formula; symmetry; theory; bulk modulus [GPa]
Sr3S2Se; P-3m1, trigonal; GGA-PBEsol; 50